First-principles data

CTi (Fm-3m, no. 225), one P atom captured by the Ti monovacancy, P in a 4C shell, host C pushed off the lattice, vacancy formation included, P2 gas and pure Ti as reservoirs
functional: r²SCAN
remark: not checked against measurements
solution energy E_sol excluding zero-point energy: 4.17 eV
zero-point-corrected energy of solution ΔE_sol: 4.24 eV

B2Hf (P6/mmm, no. 191), Sn on the B site (Sn_B)
functional: r²SCAN
remark: not checked against measurements; may not be converged with the cell's size
Sn impurity formation energy, referenced to bulk Sn and bulk B: 8.12 eV

added Ir atom in a-Si:H (H content 10 at.%), in charge state -1, EF = (E_VBM + E_CBM)/2, averaged over the most favourable site per cell
functional: r²SCAN
remark: not checked against measurements; a learned potential made the glass; the glass settled further in some cells
solution energy with bulk iridium as the reference state: -1.13 eV
insertion energy relative to an isolated Ir atom: -8.24 eV

an extra Re atom in amorphous MoN, relaxed from the largest voids, mean over sites
functional: RPBE on r2SCAN geometries
remark: not checked against measurements; a learned potential made the glass; the glass settled further at some sites
solution energy with bulk rhenium as the reference state: 1.22 eV

silicon-rich hydrogenated amorphous silicon nitride (SiN:H) with 13% H (modelled as Si52N56H16), one He atom, at one cell's lowest site, centred 2.15 Å from the nearest atom of the undisturbed glass, closest contact He to H 2.19 Å
functional: r2SCAN on r2SCAN+rVV10 geometries
remark: not checked against measurements; the glass is a bond-switching model
incorporation energy E_inc (free-gas reference, negative means bound): 0.05 eV

SiTi (Pnma, no. 62), one S atom captured by the Si monovacancy, S coordinated by 7 Ti and 2 Si, vacancy formation energy included, S referenced to S2 gas and removed Si to elemental Si
functional: PBEsol on rescaled r2SCAN geometries
remark: not checked against measurements
solution energy E_sol excluding zero-point energy: -0.59 eV
E_sol incl. r2SCAN ZPE: -0.57 eV

an extra Pt atom in hydrogenated amorphous silicon carbonitride (SiCN:H) with 39% H, charge +2, Fermi level at mid-gap, mean over cells' lowest sites
functional: HSE06 on r2SCAN geometries
remark: not checked against measurements; the glass is a bond-switching model; the glass settled further in some cells
insertion energy relative to an isolated Pt atom: -1.59 eV

single interstitial La atom in a-WSi2, geometry-optimized from the largest cavities, site average
functional: RPBE on r2SCAN geometries
remark: not checked against measurements; a learned potential made the glass
solution energy with bulk lanthanum as the reference state: -0.39 eV

AlCTi2 (P63/mmc, no. 194), Ge on the C site (Ge_C)
functional: RPBE on r2SCAN geometries
remark: not checked against measurements
Ge impurity formation energy, referenced to bulk Ge and diamond: 3.94 eV

Ni2Si (Pnma, no. 62), Ca on the Si site (Ca_Si)
functional: r²SCAN
remark: not checked against measurements
Ca impurity formation energy, referenced to bulk Ca and bulk Si: 2.87 eV

HfN (Fm-3m, no. 225), one C atom captured by the Hf monovacancy, C-N coordination number 1, off-lattice host N, incl. vacancy formation, μ_C from diamond, μ_Hf from the pure element
functional: PBEsol on rescaled r2SCAN geometries
remark: not checked against measurements
solution energy E_sol excluding zero-point energy: 5.65 eV

NNb (P-6m2, no. 187), Rh on the N site (Rh_N)
functional: r²SCAN
remark: not checked against measurements
Rh impurity formation energy, referenced to bulk Rh and N2: 8.86 eV